First-principles data

With PBEsol ΔSCF on HSE06 geometries, we obtain for an Al atom (bonded to 1 F at 1.77 Å, 4 O at 1.94 to 2.29 Å and 1 As at 2.58 Å; bonded to the added F; 1.3 Å into the amorphous Al2O3 from the interface) at an As dangling bond (backed by one Al, one Ga and one In) with added F (charge -2; 0.1 Å into the In0.5Ga0.5As from the interface) in a stack of Al2O3/In0.5Ga0.5As(001) stack (As-terminated substrate) (remark: atoms' shifts narrowly missed their lab check; one small model of the interface; the alloy is an ordered stand-in; the passivant doesn't stay bonded at the defect; the defect has rebonded away from its first site; the frozen core made Al's shifts 12% off in test molecules) an Al 2p BE shift (reference: mean peak position inside the amorphous Al2O3, defect absent) of -0.90 eV, an initial-state (IS) core-level shift ΔE_IS of Al 2p, with the mean binding energy inside the defect-free amorphous Al2O3 taken as zero of -0.11 eV and an Al 2p CLS, screening part (ref. mean line inside defect-free a-Al2O3) of -0.79 eV.
With DFT-r2SCAN, we obtain for Ru migration along the Σ5 (210)[001] symmetric tilt grain boundary in fcc Rh (remark: this method missed its lab check; not relaxed in its magnetic state) a minimum activation energy over directions, referenced to bulk diffusion of -1.76 eV and an activation energy of the triple product sδD_gb minus that of bulk diffusion (easiest direction) of -1.82 eV.
Calculations on a Ga atom (bonded to 4 O; 3.56 Å from the defect) at interstitial H (charge -1; as a hydroxyl; nearest metals Ga at 2.4 Å, Ga at 2.5 Å, Ga at 2.7 Å, Ga at 2.8 Å and In at 3.2 Å) in amorphous In-Ga oxide (In:Ga = 1:2) with DFT-r2SCAN (remark: such values missed their lab check; a learned potential made the glass; it may ionize in a larger cell; metals trap two of the electrons, and in HSE06 such forms are almost never as stable as charge +1) yield a ⁷¹Ga quadrupole coupling C_Q (eQV_zz/h) of -27.6 MHz and a quadrupolar asymmetry of 0.87.
With DFT-r2SCAN, we obtain for an O atom (bonded to 2 Ga and 1 Zn; 3.13 Å from the defect) at interstitial H (charge -1; as a hydroxyl; nearest metals Zn at 2.4 Å, Ga at 2.6 Å, Zn at 2.6 Å, Ga at 2.7 Å and Zn at 2.8 Å) in non-crystalline In–Ga–Zn oxide with [In]:[Ga]:[Zn] = 1:1:4 (remark: such values missed their lab check; a learned potential made the glass; the structure isn't a minimum in HSE06; it may ionize in a larger cell; metals trap two of the electrons, and in HSE06 such forms are almost never as stable as charge +1; includes a lasting rearrangement of the glass) a ¹⁷O NMR quadrupolar coupling parameter C_Q of 5.97 MHz and a quadrupolar asymmetry of 0.12.